DFT results

## CaCu3PdZn2 (Fmm2)
SCAN+rVV10 results
remark: doubtful
mean density of states in a window of roughly ±0.2 eV centred on EF: 0.334 states/eV per atom